Task: estimate the PBEsol on r²SCAN geometries result for vacancy-mediated Os diffusion in IrSi [Pnma, no. 62] (on Ir's site, paired with a vacancy of Ir, axes b < a < c) (remark: not checked against measurements; an upper bound; activation energies built on it missed their lab check).
Answer: diffusion barrier along [010] 3.13 eV, Em (3D), upper bound 3.17 eV and highest transition-state energy among the impurity hops, referenced to the ground-state impurity–vacancy complex 3.13 eV

Task: estimate the DFT (PBEsol) result for the band of the O-H stretch of hydrogen-bonded OH bonded to two Al and Hf (the higher in wavenumber of 2 such; one mode per cell) at the reacting site after the step O-H* + Hf(OMe)4 → O-Hf(OMe)3* + MeOH on hydroxylated α-Al2O3(0001) surface with 15.3 bridging OH groups per nm² (1.4 nm² cell) (remark: such values missed their lab check in r2SCAN+rVV10; the product may have lower forms).
Answer: harmonic frequency 3582 cm-1

Q: What does DFT (PBEsol) give for the band of the antisymmetric Si-O stretch of O bonded to C and Si (mixed with the skeletal bend at Si bonded to C and three O; O-C stretch of CH3 bonded to O; one mode per cell) at the reacting site after the step O-H* + Si(nPr)(OMe)3 → O-Si(nPr)(OMe)2* + MeOH on a-SiO2 terminated by OH at an areal density of 4.1 nm⁻² (1.5 nm² cell) (remark: not checked against measurements; one small patch, and a learned potential made the glass; another conformer than in r2SCAN+rVV10; the product may have lower forms)?
A: The out-of-plane IR intensity per cell is 1.5 km/mol.

Q: What does PBEsol at r²SCAN's lattice give for the (Va(C)–H(i)) defect complex in C [Fd-3m, no. 227] (charge -2, Cs symmetry) (remark: may depend on the cell's size and k-points)?
A: The H-C bond distance at the defect site is 1.123 angstrom.

Task: estimate the rev-vdW-DF2 result for the surface reaction Al(C2H5)(ads) + H(ads) → Al(ads) + C2H6(ads) on Al-terminated NiAl(100) (remark: this method missed its lab check).
Answer: activation barrier with respect to the separately adsorbed reactants 1.77 eV

Q: What does r²SCAN ΔSCF give for the Ag(Zn) defect in zinc-blende ZnS (charge -1, atom: S with 3 Zn at 2.28 Å and 1 Ag at 2.49 Å, 2.5 Å from the defect) (remark: such values missed their lab check, which had only other elements)?
A: The S 2p core-level binding energy shift from the defect-free crystal is -0.83 eV, the S 2p BE shift due to initial-state effects, relative to the perfect lattice is -0.83 eV and the final-state term of the S 2p CLS (referenced to the defect-free bulk) is 0.00 eV.

Task: estimate the r2SCAN meta-GGA result for interstitial H paired with W substituting for Ru in Ru [P6_3/mmc, no. 194] (96-site supercell, 4.51 Å apart, sharing 1 host neighbour, H beside 6 Ru).
Answer: closest H-Ru contact 1.91 angstrom

Q: What does RPBE on r²SCAN geometries give for an extra Be atom in amorphous Ta4N (relaxed from the largest voids, mean over sites) (remark: the same calculation in r2SCAN missed its lab check; a learned potential made the glass; single hops understate the barrier to diffusion)?
A: The lowest hopping barrier (single jump) is 1.80 eV and the saddle-point energy of the lowest-barrier hop relative to bulk Be is 1.12 eV.

Q: What does r2SCAN meta-GGA give for the (C(Si)–Mg(Si)) defect complex in 4H-SiC (4H polytype, charge -2, on the Si site with 4 C at 1.88 to 1.89 Å, atom: C with 4 C at 1.59 to 1.71 Å, part of the defect)?
A: The ground-state Bader charge of C is 0.09 e.

Q: What does r²SCAN on HSE06 geometries give for Ag on Si's site in diamond cubic Si [Fd-3m] (charge +1, spin 1, about Cs symmetry, nucleus: Si with 4 Si at 2.34 to 2.38 Å, 6.09 Å from the atom with the most spin) (remark: the ground state is unsure)?
A: The Voronoi spin population of the atom is 0.018 electrons.

Q: What does DD-PBE0 on HSE06 geometries give for the Hg(Ge) defect in Ge (at the measured lattice, charge -1, spin 1/2, about Cs symmetry, nucleus: Ge with 3 Ge at 2.42 to 2.45 Å and 1 Hg at 2.51 Å, 4.1 Å from the atom with the most spin, mean of 2 alike) (remark: probably depends on the cell's size; sensitive to the k-mesh; the isotropic part lacks core polarization)?
A: The isotropic hyperfine coupling A_iso of the ⁷³Ge nucleus is -4.23 MHz and the b(⁷³Ge) (hyperfine tensor with A∥ = a + 2b) is -2.04 MHz.

Task: estimate the rev-vdW-DF2 result for the elementary step AlH(CH3)2I(ads) + Cu(ads) → AlH(CH3)I(ads) + Cu(CH3)(ads) on θ-CuAl2(101) (Al/Cu termination) (remark: this method puts whole depositions too far uphill; a bond is so stretched that an adsorbate may be little more than its pieces).
Answer: ΔrE for separately adsorbed species 0.27 eV

Q: What does rev-vdW-DF2 give for the Al(CH3)Cl–Cl bond-breaking step Al(CH3)Cl2* → Al(CH3)Cl* + Cl* on Al-terminated D023-ZrAl3(110) (remark: this method puts whole depositions too far uphill)?
A: The ΔrE for separately adsorbed species is 0.00 eV.

Task: estimate the r2SCAN meta-GGA result for the Ta(i) defect in beta-Si3N4 (net spin 1 μB at charge 0 and 0 μB at charge -1, in a metastable form at charge -1) (remark: one charge is never the lowest (negative U); such barriers missed their lab check, and real ones can be far lower).
Answer: classical thermal barrier for electron capture from the 1D configuration-coordinate model, starting charge state 0 0.00 eV and electron capture barrier from Marcus theory (initial charge state 0) 0.00 eV

Q: What does r²SCAN molecular dynamics give for the recoil ejection of WCl2 from the surface of initially bare W(110), then modified (added Cl: 7.1 per nm²) (kick along the outward normal to the group WCl2 as a whole with ligands that it shared with its neighbours, which has 10 W-W and 4 Cl-W bonds to the surface and whose W lies 1.93 Å below the highest atom, 0.85 nm² cell at 0 K, one trajectory after a recoil of 11.87 eV)?
A: The height gain of the WCl2 after 17.2 fs is 0.500 angstrom, the height gain of the WCl2 after 36.1 fs is 1.00 angstrom, the height gain of the WCl2 after 60.17 fs is 1.55 angstrom, the height gain of the WCl2 after 84.88 fs is 2.03 angstrom, the height gain of the WCl2 after 114.19 fs is 2.51 angstrom and the height gain of the WCl2 after 154.38 fs is 3.02 angstrom.

Q: What does LAK ΔSCF on r²SCAN geometries give for a Ga atom (with a share of the trapped electrons; neighbours O at 1.88, 1.88 and 1.97 Å; nearest metal Ga at 2.45 Å; 3.74 Å from the defect) at interstitial H (charge -1; as a hydroxyl; nearest metals Ga at 2.3 Å, Ga at 2.5 Å, Ga at 2.7 Å, Ga at 2.8 Å and Ga at 3.0 Å) in a-Ga2O3 (remark: not checked against measurements; a learned potential made the glass; metals trap two of the electrons; includes a lasting rearrangement of the glass; without the cell's charged background, about 0.2 eV higher per unit of positive charge)?
A: The Ga 2p core-level shift (CLS) from the mean Ga binding energy in the pristine film is -0.47 eV.